LaPd$_5$ (space group P6/mmm, hexagonal) by DFT-r2SCAN -> principal plasma energy ratio ħω_p,mid/ħω_p,max 0.82, integrated solar absorptance A$_{sol}$ of an optically flat surface 40 %, daylight transmittance at a film thickness of 10 nm 21 %, plasmonic quality factor −ε$_1$/ε$_2$ at 633 nm 0.10, optical reflectance for 633 nm light 59 %, reflectance difference between polarizations at 633 nm 8 points
As$_2$O$_7$Zn$_2$ (space group C2/m, monoclinic) by HSE06 with spin-orbit coupling where it matters, at 300 K -> HSE06 density-of-states hole mass m$_{dh}$ 2.22 m_e
GeSi$_3$ (space group I$\bar{4}$2d, tetragonal) by DFT-HSE06 -> calculated min. direct gap 1.19 eV
HfNi4P2 (space group P42/mnm), (211) surface, no spin by DFT-r2SCAN -> work function Φ 4.58 eV
AlZn$_4$ (space group R$\bar{3}$m, rhombohedral) by DFT-r2SCAN -> V/N 14.7 Å³ per atom
Ag$_2$GeHgS$_4$ (space group Pc, monoclinic) by DFT-r2SCAN -> V/N 23.2 Å³ per atom
Mo$_3$Si$_4$ (space group I4/mmm, tetragonal) by DFT-r2SCAN -> mass per unit volume 6.94 g/cm3, ΔE vs. competing phases 34 meV/atom, E$_{coh}$ 5.48 eV/atom, total density of states (TDOS) at E$_F$ 0.24 per eV per atom
pyrochlore Er$_2$Hf$_2$O$_7$ by DFT-r2SCAN -> mass per unit volume 9.53 g/cm3, ΔE vs. competing phases 61 meV/atom
SnTe$_4$Zr (space group P2/m, monoclinic) by DFT-r2SCAN -> compression modulus 17 GPa
Y4Al4O11 (space group P1) by DFT-HSE06 -> calculated energy gap 2.77 eV
CN$_2$Zn (space group I$\bar{4}$m2, tetragonal) by r2SCAN+rVV10 -> modulus of rigidity (G) 17 GPa, modulus of elasticity in tension 48 GPa
Al$_2$Ge$_2$O$_7$ (space group C2/c, monoclinic) by DFT-r2SCAN -> modulus of rigidity (G) 67 GPa, modulus of elasticity in tension 171 GPa